First-principles data

Co at the fcc Rh Σ5 (310)[001] symmetric tilt GB, solute coverage of one atom per 0.91 nm²; PBEsol (remark: the same calculation in r2SCAN missed its lab check); ΔE_seg for the most stable segregation site, bulk Rh substitutional reference (negative = attractive): -0.19 eV